{"compound": "Cs₂PbSe₂O₈", "space_group": "R3̄m", "method": "DFT (r2SCAN)", "CBM effective mass [m₀]": 0.62}
{"compound": "BeCd₄S₅", "space_group": "I4̄m2", "method": "TASK", "CBM effective mass [m₀]": 0.25}
{"compound": "VNO₂F₆", "space_group": "Cmmm", "method": "r2SCAN+D3(BJ)-ATM", "remark": "doubtful", "CBM effective mass [m₀]": 8.83}
{"compound": "MgSbS2I", "space_group": "C2/m", "method": "DFT (r2SCAN)", "remark": "doubtful", "CBM effective mass [m₀]": 0.42}
{"compound": "KLiMgS₂", "space_group": "I4̄m2", "method": "DFT (PBEsol)", "CBM effective mass [m₀]": 0.29}
{"compound": "ScAsO4", "space_group": "Pbcn", "method": "HISS", "CBM effective mass [m₀]": 1.89}
{"compound": "YSc2InN4", "space_group": "P4/mmm", "method": "DFT (r2SCAN)", "CBM effective mass [m₀]": 0.13}
{"compound": "BaSe2S", "space_group": "P-421m", "method": "PBEsol+D3", "CBM effective mass [m₀]": 0.38}
{"compound": "RbYLuF7", "space_group": "Amm2", "method": "r2SCAN+D3(BJ)", "CBM effective mass [m₀]": 0.57}
{"compound": "cadmium metastannate", "space_group": "R3̄c", "method": "DFT (PBEsol)", "CBM effective mass [m₀]": 0.15}
{"compound": "Ba₂GaNbO₆", "space_group": "Fm3̄m", "method": "DFT (PBEsol)", "remark": "doubtful", "CBM effective mass [m₀]": 1.58}
{"compound": "Cs₃Au₂I", "space_group": "Immm", "method": "DFT (r2SCAN)", "CBM effective mass [m₀]": 0.51}
{"compound": "Sc2TaNbO8", "space_group": "P2", "method": "hybrid DFT (HSE06)", "CBM effective mass [m₀]": 1.99}
{"compound": "Zr₂Ta₃Nb₃O₁₂", "space_group": "P1", "method": "DFT (PBEsol)", "remark": "doubtful: two programs disagree under PBEsol", "CBM effective mass [m₀]": 2.34}
{"compound": "Nb4N4SO3", "space_group": "P1", "method": "DFT (r2SCAN)", "remark": "doubtful", "CBM effective mass [m₀]": 1.09}
{"compound": "GaAlNP", "space_group": "Pmc2₁", "method": "mBJ", "CBM effective mass [m₀]": 0.30}
{"compound": "NaBa₂CsCl₆", "space_group": "R3", "method": "DFT (LDA)", "CBM effective mass [m₀]": 0.44}
{"compound": "Cs₃BS₃", "space_group": "P6₃/m", "method": "r2SCAN+D3(BJ)", "CBM effective mass [m₀]": 0.70}
{"compound": "bismuth niobate", "space_group": "I4₁/a", "method": "DFT (r2SCAN)", "CBM effective mass [m₀]": 1.01}
{"compound": "K₂SrMgBi₂", "space_group": "P4̄m2", "method": "MS-B86bl", "CBM effective mass [m₀]": 0.10}
{"compound": "Lu₂AsPO₈", "space_group": "I4̄m2", "method": "DFT (r2SCAN)", "CBM effective mass [m₀]": 0.55}
{"compound": "ScInO₃", "space_group": "Pna2₁", "method": "DFT (PBEsol)", "CBM effective mass [m₀]": 0.37}
{"compound": "KNaTeBr4Cl2", "space_group": "C2", "method": "DFT (r2SCAN)", "CBM effective mass [m₀]": 1.29}
{"compound": "CuTlGeS₄", "space_group": "I4̄", "method": "DFT (LDA)", "CBM effective mass [m₀]": 0.13}